| Compound | Symmetry | Theory | Result | experiment |
|---|---|---|---|---|
| NbTiLuO6 | No. 8 | HSE06 hybrid DFT | high-frequency dielectric constant ε_∞ 4.24; lowest zone-center optical phonon frequency 94 cm⁻¹; maximum phonon frequency ω_max at Γ (with NAC) 877 cm⁻¹ | - |
| Mg5Na4Se5Cl4 | No. 59 | r2SCAN meta-GGA | high-frequency dielectric constant ε_∞ 4.01; lowest zone-center optical phonon frequency 22 cm⁻¹; maximum phonon frequency ω_max at Γ (with NAC) 310 cm⁻¹ | - |
| InCsF4 | No. 123 | r2SCAN meta-GGA | high-frequency dielectric constant ε_∞ 2.17; lowest zone-center optical phonon frequency 31 cm⁻¹; maximum phonon frequency ω_max at Γ (with NAC) 575 cm⁻¹ | - |
| ZrCs2SCl4 | No. 123 | r2SCAN meta-GGA | high-frequency dielectric constant ε_∞ 3.22; wavenumber of the softest optical phonon -52 cm⁻¹; maximum phonon frequency ω_max at Γ (with NAC) 405 cm⁻¹; greatest of the three principal refractive indices 2.07; max. principal BEC of Zr 9.67 e | - |
| ScKCs2F6 | No. 225 | r2SCAN meta-GGA | high-frequency dielectric constant ε_∞ 2.22; wavenumber of the softest optical phonon 47 cm⁻¹; highest vibrational frequency 531 cm⁻¹ | - |
| Rb2AuICl6 | Cmmm | r2SCAN meta-GGA | high-frequency dielectric constant ε_∞ 3.05 | - |
| Be3Y2Si9O24 | No. 175 | r2SCAN meta-GGA | high-frequency dielectric constant ε_∞ 2.45; lowest zone-center optical phonon frequency 7 cm⁻¹; maximum phonon frequency ω_max at Γ (with NAC) 1259 cm⁻¹ | - |
| orthorhombic GeSe | - | r2SCAN meta-GGA | high-frequency dielectric constant ε_∞ 14.32 | - |
| Mo2ScAgO8 | No. 164 | r2SCAN meta-GGA | high-frequency dielectric constant ε_∞ 3.72; lowest zone-center optical phonon frequency -41 cm⁻¹; maximum phonon frequency ω_max at Γ (with NAC) 981 cm⁻¹ | - |
| CdAgTlSe2 | No. 10 | r2SCAN meta-GGA | high-frequency dielectric constant ε_∞ 9.24 | - |
| HgNa4As2 | No. 166 | r2SCAN meta-GGA | high-frequency dielectric constant ε_∞ 5.84 | - |
| RhNaTe2 | No. 166 | r2SCAN meta-GGA | high-frequency dielectric constant ε_∞ 15.45 | - |
| ScCN2F | No. 38 | HSE06 hybrid DFT | high-frequency dielectric constant ε_∞ 3.75; lowest zone-center optical phonon frequency 197 cm⁻¹; maximum phonon frequency ω_max at Γ (with NAC) 2340 cm⁻¹ | - |
| ZrCs2S2Cl2 | No. 139 | r2SCAN meta-GGA | high-frequency dielectric constant ε_∞ 4.79; wavenumber of the softest optical phonon -43 cm⁻¹; maximum phonon frequency ω_max at Γ (with NAC) 369 cm⁻¹; greatest of the three principal refractive indices 2.38; max. principal BEC of Zr 9.10 e | - |
| rhombohedral ZrPbO3 | No. 161 | r2SCAN meta-GGA | high-frequency dielectric constant ε_∞ 5.51; lowest zone-center optical phonon frequency 52 cm⁻¹; maximum phonon frequency ω_max at Γ (with NAC) 786 cm⁻¹ | ZrPbO3 (Pbam): electronic permittivity 4.8 |
| GaF3 | No. 221 | r2SCAN meta-GGA | high-frequency dielectric constant ε_∞ 2.06; lowest zone-center optical phonon frequency 172 cm⁻¹; maximum phonon frequency ω_max at Γ (with NAC) 694 cm⁻¹ | - |
| Na5KTe2F2 | No. 123 | r2SCAN meta-GGA | high-frequency dielectric constant ε_∞ 3.66; wavenumber of the softest optical phonon 53 cm⁻¹; maximum phonon frequency ω_max at Γ (with NAC) 339 cm⁻¹; frequency of Na vibrating in phase with its periodic images 158 cm⁻¹ | - |
| Ga2BaSi2O8 | No. 15 | r2SCAN meta-GGA | high-frequency dielectric constant ε_∞ 2.70; lowest zone-center optical phonon frequency 46 cm⁻¹; maximum phonon frequency ω_max at Γ (with NAC) 1100 cm⁻¹ | - |
| MgCl2O4 | No. 2 | r2SCAN meta-GGA | high-frequency dielectric constant ε_∞ 2.93 | - |
| InBiLi2S4 | No. 15 | r2SCAN meta-GGA | high-frequency dielectric constant ε_∞ 8.86; wavenumber of the softest optical phonon 33 cm⁻¹; maximum phonon frequency ω_max at Γ (with NAC) 331 cm⁻¹; average In BEC 4.63 e; greatest of the three principal refractive indices 3.11 | - |
| Zr2PbBaO6 | No. 38 | HSE06 hybrid DFT | high-frequency dielectric constant ε_∞ 4.67; lowest zone-center optical phonon frequency -35 cm⁻¹; maximum phonon frequency ω_max at Γ (with NAC) 726 cm⁻¹ | - |
| ReO3-type UO3 | - | r2SCAN meta-GGA | high-frequency dielectric constant ε_∞ 5.81 | - |
| VLi3O4 | No. 215 | r2SCAN meta-GGA | high-frequency dielectric constant ε_∞ 3.05; lowest zone-center optical phonon frequency 258 cm⁻¹; maximum phonon frequency ω_max at Γ (with NAC) 917 cm⁻¹ | - |
| VScSr2O6 | No. 12 | GGA-PBEsol | high-frequency dielectric constant ε_∞ 6.48; lowest zone-center optical phonon frequency 40 cm⁻¹; maximum phonon frequency ω_max at Γ (with NAC) 801 cm⁻¹; mean polar phonon frequency 108 cm⁻¹ | - |